Calculations on FeW₄Zr₉ (No. 194) with r2SCAN meta-GGA yield a maximum local magnetic moment of 1.49 Bohr magnetons, a μ_0M_s of 0.00 T, an absolute spin polarisation at the Fermi level of 0.00 % and an energy of the lowest non-ferromagnetic order relative to the ferromagnetic state of -4 meV per magnetic atom. With r²SCAN+U, we obtain for Cr₈O₂₁ (No. 1) an E_form of -1.69 eV per atom. Measurements on Cr8O21 (P-1) find a formation enthalpy of -4677.7 kJ/mol, or -1.6718 eV/atom (298 K). With linear response in r²SCAN, we obtain for InRuSc₂ (No. 123) an electron-phonon coupling parameter λ_el-ph of 0.21. With r²SCAN, with independent particles, we obtain for AlScGe (No. 63) a thin-film extinction coefficient (k) at λ = 365 nm of 2.79 and a thin-film refractive index (n) at λ = 365 nm of 2.88.